| crystal | symmetry | system | method | remark | result | lab value |
|---|---|---|---|---|---|---|
| M'-TaLuO4 | - | (100) plane strained biaxially by +1% | mBJ | - | calculated band gap Eg 5.41 eV | - |
| HfScZn4 | P63mc | - | r2SCAN meta-GGA | - | calculated density 8.253 g cm⁻³; average nearest-neighbor distance ⟨dNN⟩ 2.687 Å; a-axis lattice constant 5.198 Å; unit-cell parameter c 8.340 Å; average nearest-neighbor distance at the 16-coordinate Hf site 3.059 Å | - |
| HgSe | P3_221 | uniaxially strained by +2.4% along [1-100] | r2SCAN meta-GGA | doubtful: two programs disagree under PBEsol | harmonic average of the effective mass of holes over crystal directions 0.948 m0 | unstrained HgSe (zinc blende, F-43m): hole mass 0.78 m_e |
| Sn2GaAu2 | Cmc2_1 | - | r2SCAN+SOC | - | DOS near EF (about ±0.2 eV) 0.248 states/eV per atom | - |
| Be2Ge2P3Sb | C2 | - | DFT (PBEsol) | without LO-TO splitting | top zone-centre optical mode 601 1/cm | - |
| PN2Br5 | P1 | - | rev-vdW-DF2 | - | ΔEf -0.39 eV per atom | - |
| CrFrTe2 | R-3m | - | AM05+U | - | atomic volume 33.5 Å^3/atom | - |
| Li7TaO6 | R3 | +4.5% shear strain between [11-20] and [1-100] | DD-r2SCANH | - | calculated band gap Eg 7.57 eV | - |
| ZnRh7 | Fm-3m | - | PET-OMat-S (machine-learned potential) | without LO-TO splitting | top zone-centre optical mode 248 1/cm | - |
| Zr2AuAg3K4S8 | C2 | uniaxial ε_[001] = +1.6%, ε⊥ = 0 | DFT (PBEsol) | - | strain energy per atom 0.632 meV atom⁻¹; σ (uniaxial, tension positive) 0.562 GPa | - |
| ZnHgBe2TeSe3 | Cm | (001) plane strained biaxially by -1.6% | DFT (PBEsol) | - | atomic volume 22.0 Å^3/atom | - |
| AlGa3In4As8 | P-4m2 | uniaxially strained by -3% along [110] | DFT (PBEsol) | - | strain energy per atom 4.074 meV atom⁻¹; σ (uniaxial, tension positive) -1.613 GPa | - |
| CoPtGeSi3 | R3m | - | MACE-MPA-0 (machine-learned potential) | - | isotropic shear modulus μ (Hill approximation) 41.61 GPa; polycrystalline Young's modulus (Hill) 114.6 GPa; C11 197.3 GPa; C12 115.4 GPa; C13 137.8 GPa; C33 246.6 GPa | - |
| CaCoAgSi2 | I-4m2 | on the lattice of CaCoCuSi2 | WC | - | DOS near EF (about ±0.2 eV) 0.679 states/eV per atom; degree of spin polarisation around EF -5.85 %; maximum local spin moment 0.386 μB | - |
| GaNiV4C2 | P-6m2 | - | rSCAN | - | ΔEf -0.50 eV per atom | - |
| C2I4O2Pt2 | C2/c | under an applied pressure of 4 GPa | r2SCAN+D3(BJ) | - | a-axis lattice constant 9.938 Å; b 8.321 Å; unit-cell parameter c 12.09 Å; calculated density 6.753 g cm⁻³; average nearest-neighbor distance ⟨dNN⟩ 1.872 Å; minimum first-shell distance around I 2.614 Å | - |